Simulation summary

crystal, space group, method, remark, energy of mixing from AgAlSnSe4 and LiAlSnSe4 in the Imma structure [meV/atom]
LiAgAl2Sn2Se8, Imm2, vdW-DF-cx, doubtful: it includes the strain energy of another functional's geometry, -0.740